First-principles data

r²SCAN+rVV10 run on In3SbTe2 (Immm, no. 71) finished: net moment = 0.00 μB per atom
r²SCAN run on BeGeTeO6 (P42nm) finished: net moment = 0.00 μB per atom
PBEsol run on Be2RuSi (P4/mmm, no. 123) finished: net moment = 0.00 μB per atom
r²SCAN run on Nb2InBaO6 (Fm-3m, no. 225) finished: net moment = 0.00 μB per atom
HSE06 run on ZnS (P42/mnm, no. 136) finished: net moment = 0.00 μB per atom
r²SCAN+rVV10 run on Al2Ge2S7 (Imm2) finished: net moment = 0.00 μB per atom
r²SCAN run on Cs2PbGe (I41/a) finished: net moment = 0.00 μB per atom
r²SCAN run on AgHgBeInTe4 (I-4) finished: net moment = 0.00 μB per atom
PBEsol run on Sc3PbTe6 (C2/m, no. 12) finished: net moment = 0.00 μB per atom
r²SCAN+U run on Tl2Mo4O13 (R3) finished: net moment = 0.00 μB per atom
r²SCAN+rVV10 run on Ag8Ba3 (P-6m2, no. 187) finished: net moment = 0.00 μB per atom
r²SCAN+U run on Ti3Mn5Ge2O20 (P2/m, no. 10) finished: net moment = 0.00 μB per atom